First-principles data

At the LAK on r2SCAN geometries level, an O atom (bonded to 1 In, 1 Ga and 1 Zn; 3.47 Å from the defect) at an O vacancy holding one H (charge -1; as H on metal; the missing O was bonded to 3 In and 1 Ga; nearest metals Ga at 2.0 Å, Ga at 2.2 Å, In at 2.3 Å, In at 2.3 Å and In at 2.9 Å) in amorphous InGaZnO4 (remark: such values missed their lab check; a learned potential made the glass; metals trap two of the electrons, and in HSE06 such forms are almost never as stable as charge +1; includes a lasting rearrangement of the glass) shows a quadrupole coupling C_Q of ¹⁷O of 4.78 MHz.